We ran PBEsol on r2SCAN+rVV10 geometries on a (001)-oriented SrRuO3/P4mm-PbTiO3/SrRuO3 heterostructure with SrO-terminated electrodes under short-circuit boundary conditions (single-domain TiO2-terminated slab at -1% biaxial misfit strain, 17 cation layers thick, cubic perovskite SrRuO3 constrained to the slab's in-plane lattice, abrupt contacts) (remark: the same calculation in HSE06 missed its lab check; sensitive to spin; carriers spilled into the film in r2SCAN+rVV10, so barriers and fields reflect a pinned band edge, not the interface) and found that its electron SBH at the interface on the tail side of the polarization vector is 1.20 eV, its φBn at the interface where P points from the film into the electrode is -0.28 eV, its hole barrier Φh at the interface with negative bound polarization charge is 0.37 eV and its Φp (P pointing toward the interface) is 1.85 eV.

We ran ωB97M-V//ωB97X-D3(BJ) on the gas-phase dissociative electron attachment e⁻ + GaMe2(OEt) → GaMe(OEt) + CH3⁻ (remark: not checked against measurements) and found that its thermochemical reaction threshold ΔE(0 K) is 3.15 eV.

When the reaction Ru(Me-amd)2(CO)2(g) + 2/5 (CH3)3CNH2(g) → Ru(s) + 16/5 CH3NHCHCH2(g) + 2 CO(g) + 3/5 N2(g) (Me-amd: N,N'-dimethylacetamidinate) is calculated with rev-vdW-DF2 (remark: this method missed its lab check, putting depositions too far uphill), the reaction energy (electronic) is 3.86 eV, the ΔG_rxn (200 °C, each gas at 1 bar) is 0.46 eV, the ΔG_rxn (300 °C, each gas at 1 bar) is -0.19 eV and the ΔG_rxn (400 °C, each gas at 1 bar) is -0.84 eV.

We ran B3LYP-D4/C-PCM on the aqueous cleavage of the As-O bond of As(OH)2-OAs(OH)2 (a cluster model of the native oxide of a III-V compound of As) by OH⁻ (3 additional explicit water molecules, 1 M etchant, associative mechanism) (remark: this method missed its lab check) and found that its free energy difference at 25 °C between the two points that fix the ωB97M-V barrier (upper minus lower) is 65.6 kJ/mol.

We ran rev-vdW-DF2//r2SCAN+rVV10 on SiCl4 at the H-terminated 4H-SiC(000-1) surface, one H atom per topmost C (non-dissociative adsorption, θ = 1.02 nm⁻²) (remark: not checked against measurements) and found that its adsorption energy, negative when adsorption is favourable is -0.33 eV.

When the aqueous conversion of [Ca(C5H7O2)(H2O)5]⁺ (pentagonal bipyramidal, singlet, ligand bound by 2 carbonyl O) to [Ca(C5H7O2)(H2O)6]⁺ (dodecahedral, singlet, ligand bound by 2 carbonyl O) (balanced by liquid water; ligand, in any protonation state: acetylacetonate) is calculated with PBE0-D3(BJ)/SMD//B3LYP-D4 with no outer waters (remark: not checked against measurements), the standard Gibbs energy difference (products − reactants) at 25 °C is 15.1 kJ/mol.

When thermal ALD of Mo3Si on Si-terminated Mo3Si(110) from MoF5, then SiCl4, then H2 (doses: 10 Pa for 2 s then 100 Pa for 10 s then 100 Pa for 10 s, with 5 s purges) is calculated with a mean-field microkinetic model on optB88-vdW//rev-vdW-DF2 (worse than guessing on published processes) (remark: this model missed its lab check; growth from the precursor alone may be false; saturation is unsure, as dense layers rebuild the surface; no growth of Mo3Si; that may be false, as this functional puts deposition too far uphill), the net growth per cycle (GPC) of Mo at 300 °C is 0.084 atoms/nm² and the net growth per cycle (GPC) of Si at 300 °C is 0.00 atoms/nm².

When the gas-phase dissociative electron attachment e⁻ + Li(Me-amd) → Li⁻ + Me-amd (Me-amd: N,N'-dimethylacetamidinato) is calculated with r2SCAN-D4//ωB97X-D3(BJ) (remark: not checked against measurements), the thermochemical reaction threshold ΔE(0 K) is 3.09 eV.

When a rearranged form of fluorinated wurtzite ZnO(10-10), with F, after adsorbing 3.0 HF per nm² (1.34 nm² cell) is calculated with r2SCAN+rVV10 (remark: a rebuilt layer, which a real surface needn't reach), the mean net atomic charge (Bader) before modification, surface O that gains 1 added H neighbors is -1.26 e, the q_O from Bader analysis, averaged over surface O with 1 bonded added H, after modification is -1.25 e, the ⟨d(O–Zn)⟩ of the intact back bonds before modification for surface O bonded to 1 of the added H atoms is 1.913 Å and the dbb(O–Zn), mean over intact back bonds, after modification, surface O bonded to 1 added H is 2.018 Å.

We ran binary-encounter-Bethe (BEB) theory on Hartree-Fock orbitals with an ωB97M-V threshold on gaseous C2F3Br (name: bromotrifluoroethylene) (remark: not checked against measurements) and found that its total electron impact ionisation cross-section at 10 eV is 0.0226 Å², its total electron impact ionisation cross-section at 12 eV is 0.266 Å², its total electron impact ionisation cross-section at 15 eV is 0.972 Å², its total electron impact ionisation cross-section at 20 eV is 2.33 Å², its total electron impact ionisation cross-section at 30 eV is 5.03 Å² and its total electron impact ionisation cross-section at 50 eV is 7.87 Å².

When phosphorus on the oxygen site in B-Nb2O5 (space group C2/c, #15) (4e Wyckoff site, 2 Nb neighbours, mean distance 1.93 Å) is calculated with DD-RSH-CAM (remark: this charge state isn't settled), the nearest-neighbour P–O distance, charge state +7 is 1.51 Å, the P off-site displacement, q = +7 is 2.12 Å, the nearest-neighbour P–O distance, charge state +4 is 1.58 Å, the P off-site displacement, q = +4 is 2.07 Å, the nearest-neighbour P–Nb distance, charge state -1 is 2.31 Å and the P off-site displacement, q = -1 is 0.70 Å.

We ran transition-state theory on r2SCAN+rVV10 on the reaction MoF6 → MoF4* + F* + F* (in which further bonds part too) on bare Mo(110) (1.12 nm² cell, gas at 10 Pa) (remark: this method missed its lab check on sticking probabilities; with estimated vibrations) and found that its base-10 logarithm of the Arrhenius A factor for reaction from the adsorbed precursor state in s⁻¹ at 250 °C is 12.6 and its log10[k(250 °C)/s⁻¹] for the adsorbed precursor state reacting is 12.2.

We ran G0W0@r2SCAN + r2SCAN relaxation energies on a boron interstitial in zinc-blende AlP (space group F-43m, #216) (remark: a lower state may be missing; an unsure finite-size correction; not converged with the cell's size; not checked against measurements) and found that its ε(3+/2+) − Ev is 0.67 eV.

When the aqueous cleavage of the Si-N bond of Si(SiH3)(NH2)2-NHSiH3 (a cluster model of silicon-rich nitride) by HF with H3O⁺ (3 extra explicit H2O, [preassociated etchant] = 1 M, associative mechanism) is calculated with ωB97M-V/C-PCM//B3LYP-D4 (remark: this method missed its lab check; probably overstates the barrier, as another protonated group would leave first; ωB97M-V's Si-N barriers are far below those from measured etch rates), the activation free energy at 25 °C (largest rise from the reactants or any earlier minimum) is 45.2 kJ/mol and the per-bond log10 TST rate (rate in s⁻¹) for 1 M preassociated etchant at T = 25 °C is 4.9.

We ran optB88-vdW//r2SCAN+rVV10 on the reaction [C11H19O2]* + Ru(tmm)(CO)3 → [C11H19O2]Ru(tmm)(CO)2* + CO (Ru(tmm)(CO)3 = tricarbonyl(trimethylenemethane)ruthenium) at a full inhibitor layer of 2,2,6,6-tetramethyl-3,5-heptanedione (enol) (bound by Hthd + NH2* → C11H19O2* + NH3; 1.7 per nm²) on amorphous Si3N4 with 4.3 NH2 and 4.3 NH per 100 Å² of surface (in-plane cell area 1.16 nm²) (remark: not checked against measurements; its edge-sharing tetrahedra may be unusually reactive; one patch of a glass that a learned potential made; the slab has a lower form) and found that its reaction energy to the adsorbed products, relative to the separated reactants is 1.41 eV and its energy of the separated products relative to the separated reactants is 1.48 eV.

We ran LAK on r2SCAN geometries on an O atom (bonded to 3 In and 1 Ga; 2.77 Å from the defect) at an O vacancy holding one H (charge -1; as H on metal; the missing O was bonded to 1 In and 2 Ga; nearest metals Ga at 1.7 Å, Ga at 1.9 Å, In at 2.0 Å, In at 3.2 Å and Ga at 3.2 Å) in In-Ga-O in the amorphous phase (In:Ga at. ratio 3:1) (remark: such values missed their lab check; a learned potential made the glass; it may ionize in a larger cell; metals trap two of the electrons, and in HSE06 such forms are almost never as stable as charge +1) and found that its nuclear quadrupole coupling constant C_Q of ¹⁷O is -2.69 MHz.

We ran r2SCAN (VASP) on Tl_Ga at the (111) CTB in GaAs (space group F-43m, #216) (twinned by rotation, not reflection, net charge 0) (remark: not checked against measurements) and found that its segregation energy at the site closest to the fault plane (negative = bound) is -0.035 eV.

We ran DD-PBE0 on one added water molecule (whole or as two hydroxyls) in amorphous InGaZnO4 of low density (5.24 g/cm³) (remark: a learned potential made the glass; not checked against measurements, and a related check on crystals missed) and found that its standard deviation over sites beside voids of the energy as two hydroxyls less that as the whole molecule is 0.19 eV.

When fluorine incorporated in place of oxygen in an amorphous oxide of In, Ga and Zn in the atomic ratio 3:2:1 (oxygen site, original nearest neighbors: Ga 1.84 Å, In 2.08 Å, In 2.11 Å) is calculated with r2SCAN (remark: a learned potential made the glass; not checked against measurements; one site in one model), the ΔE_rxn of O vacancy filling (½F2 reference, charge 0 → +1, EF = EC, negative when favored) is -4.93 eV and the ΔE_rxn of O vacancy filling (½F2 reference, charge +2 → +1, EF = EC, negative when favored) is -3.99 eV.

When the reaction Si-Si + HF → Si-F + H-Si of one molecule with one Si-Si bond in amorphous SiOₓ with x = 1.75 (modelled as Si40O70) (at one 2.32 Å bond picked as typical, with the attacked Si bonded to 3 O and 1 Si, and the leaving Si to 2 O and 2 Si at angles of 106°, 106° and 117° to the bond) is calculated with r2SCAN+rVV10 (remark: this method missed its lab check on reaction energies; the glass is a bond-switching model), the E(product) − E(empty glass) − E(free molecule) is -0.75 eV.

When CH3CH(CH2)NCHCHNCH(CH3)CH3* ⟶ CH3CH(CH3)NCHCHNC(CH2)CH3* + H* at the Ni-terminated (100) facet of δ-phase Ni2Si (lattice constants b < a < c) is calculated with harmonic transition-state theory on optB88-vdW//rev-vdW-DF2 (remark: the same calculation in rev-vdW-DF2 missed its lab check on barriers), the 200 °C forward rate constant, log10(k/s⁻¹) is 4.6, the 300 °C forward rate constant, log10(k/s⁻¹) is 6.0, the 400 °C forward rate constant, log10(k/s⁻¹) is 6.9 and the 300 °C reverse rate constant per site at unit coverages, log10(k/s⁻¹) is 3.3.

We ran ωB97M-V//ωB97X-D3(BJ) on gas-phase fragmentation of the GeH⁻ anion to Ge⁻ and atomic H (remark: not checked against measurements) and found that its ΔE_diss(0 K) is 2.71 eV.

When the gas-phase reaction cyclo[C(CH3)CH2CH2CH2CH2CH] → cyclo[C(CH3)CHCH2CH2CH2CH] + H is calculated with optB88-vdW//PBE0-D3(BJ) (remark: not checked against measurements), the ΔH_rxn at 298 K is 342.5 kJ/mol.

We ran rev-vdW-DF2 on Al(CH3CH(CH3)O)I(ad) dissociation to AlI(ad) + CH3CH(CH3)O(ad) over Al3Ti(110) with Al termination (remark: the saddle has no imaginary mode on a rigid slab) and found that its length of the breaking Al-O bond in the transition state is 3.12 Å, its Bader charge on the adsorbate in the transition state (net) is -1.57 e and its ΔZPE‡ (forward) is -0.02 eV.

When the dissociation of gaseous CH2CN⁺ into CHCN and H⁺ (parent molecule: cyanomethyl radical) is calculated with ωB97M-V//ωB97X-D3(BJ) (remark: not checked against measurements), the ΔE_diss(0 K) is 7.64 eV.

We ran PBEsol at r2SCAN's lattice on nitrogen on the oxygen site adjacent to a hydrogen interstitial in HfO2 (space group Pca2_1, #29) (q = -2, 4-coordinate O site, point group C1) and found that its mean H–Hf distance (defect H to 2 Hf neighbours) is 2.003 Å and its mean N–Hf distance (defect N to 4 Hf neighbours) is 2.119 Å.

We ran r2SCAN+rVV10 on hexafluorobutadiene adsorbed on amorphous SiO2 with 4.1 Si-CH3 per nm² (coverage 0.69 per nm², intact) (remark: one small patch, and a learned potential made the glass; at best metastable, as a reacted form is lower in r2SCAN+rVV10) and found that its surface distortion energy is 0.04 eV, its ΔE_def of the adsorbate is 0.10 eV, its adsorbate-surface interaction energy E_int at the adsorbed geometry is -0.78 eV and its Ec^nl contribution to E_ads is -0.53 eV.

When an isolated system of one neutral rubidium atom and one neutral iodine atom (lowest electronic state found, interaction energy divided by the bare nuclear Coulomb repulsion) is calculated with scalar-relativistic r2SCAN (remark: not checked against measurements), the screening function φ(2.2 Å) is 0.000161, the screening function φ(2.4 Å) is -7.04e-05 and the screening function φ(2.6 Å) is -0.000220.

We ran ωB97M-V/SMD//B3LYP-D4 with no outer waters on aqueous [MoF2(OH)3(H2O)]⁻ (distorted octahedral, triplet) and found that its smallest Mo–F Wiberg bond index (WBI) is 0.46, its maximum Mo–F bond order (Wiberg) is 0.47, its Mo–OH Wiberg bond index (min) is 0.71, its greatest Wiberg bond index from Mo to a hydroxido ligand is 0.82 and its Mo–OH2 Wiberg bond index is 0.21.

We ran unimolecular rate theory on r2SCAN-D4//PBE0-D3(BJ) on gaseous CH3N(CH3)CH2CH2NCH2 (10 Pa in a N2 background of 100 Pa) (remark: the same calculation in ωB97M-V missed its lab check on main-group rates; faster routes may be missing) and found that its log10(k_max / s⁻¹) for total one-step unimolecular decomposition at 100 °C, with k_max an upper bound is -14.0, its log10(k_max / s⁻¹) for total one-step unimolecular decomposition at 200 °C, with k_max an upper bound is -6.8, its log10(k_max / s⁻¹) for total one-step unimolecular decomposition at 300 °C, with k_max an upper bound is -2.1, its log10(k_max / s⁻¹) for total one-step unimolecular decomposition at 400 °C, with k_max an upper bound is 1.2 and its temperature at which the upper bound on the total single-step unimolecular decomposition rate constant reaches 0.01 s⁻¹ is 300 °C.

We ran RPBE//rev-vdW-DF2 on HCl* → Cl* + H* on Co(0001) (remark: not checked against measurements) and found that its ΔEr (each adsorbed species calculated separately) is -1.57 eV.

We ran ωB97X-D3(BJ) on gaseous TeH(NHMe)⁻ (doublet, in loosely held pieces, anion of: hydrido(methylamido)tellurium) and found that its ZPE is 1.512 eV, its smallest harmonic wavenumber is 37 1/cm and its maximum harmonic wavenumber ν̃_max is 3327 1/cm.